Calculated properties

We ran r2SCAN+SOC on RuZnCd5 (Immm, no. 71) (remark: doubtful: it includes the strain energy of another functional's geometry) and found that its enthalpy of mixing ΔH_mix from the Fm-3m end members RuZn6 and RuCd6 is 39.10 meV atom⁻¹. When RuZn4Cd2 (I4/mmm) is calculated with LDA (remark: doubtful: it includes the strain energy of another functional's geometry), the enthalpy of mixing ΔH_mix from the Fm-3m end members RuZn6 and RuCd6 is 71.45 meV atom⁻¹.